DFT results

Ag₄CaP₂ [P4₂/mnm, #136]; DFT-PBEsol; density of states within about 0.4 eV of the Fermi energy: 0.183 states/eV per atom
SnCo₂Mg [P4/mmm, #123], Sb atom occupying a Sn lattice site, 1 of 8 replaced; DFT-PBEsol; density of states within about 0.4 eV of the Fermi energy: 0.698 states/eV per atom
GaIr₄Y₂Ge₃ [P4̄m2, #115]; SG4; density of states within about 0.4 eV of the Fermi energy: 0.519 states/eV per atom
InAsSnS [R3m, #160]; DFT-r2SCAN; density of states within about 0.4 eV of the Fermi energy: 0.129 states/eV per atom
Zn₃Pd₂Sc [P6/mmm, #191]; BEEF-vdW; density of states within about 0.4 eV of the Fermi energy: 0.557 states/eV per atom
Pd₅Ti₃ [Ibam, #72]; DFT-r2SCAN; density of states within about 0.4 eV of the Fermi energy: 0.710 states/eV per atom
Mn₃Ti [P3m1, #156], neutral vacancy on the Mn sublattice (site 4 of 5), 36-site supercell; vdW-DF2; density of states within about 0.4 eV of the Fermi energy: 1.384 states/eV per atom; spin polarisation of the electronic states near the Fermi level: 0.86 %; total spin magnetic moment of the cell: 6.213 μ_B; largest atomic spin magnetic moment: 2.445 μ_B
LaFeO3 [Pnma], As substituting for O (5-fold site), 1 in 24; DFT-r2SCAN; density of states within about 0.4 eV of the Fermi energy: 0.152 states/eV per atom; spin polarisation of the electronic states near the Fermi level: -27.27 %; total spin magnetic moment of the cell: 38.77 μ_B; largest atomic spin magnetic moment: 4.044 μ_B
Cu₂Au [P6₃/mmc, #194], neutral vacancy on the Cu sublattice (12-fold site), 36-site supercell; r2SCAN+SOC; density of states within about 0.4 eV of the Fermi energy: 0.304 states/eV per atom
silver indium diselenide [R3̄m, #166], Pb atom occupying an In lattice site, 1 of 7 replaced; DFT-r2SCAN; density of states within about 0.4 eV of the Fermi energy: 0.359 states/eV per atom
Al₂Zn₁₃ [R3̄m, #166], neutral H interstitial defect, 30-site supercell; DFT-PBEsol; density of states within about 0.4 eV of the Fermi energy: 0.268 states/eV per atom
WNbS₃Te [Pm, #6], neutral vacancy on the Nb sublattice, 36-site supercell; HSE06+D3(BJ); density of states within about 0.4 eV of the Fermi energy: 0.306 states/eV per atom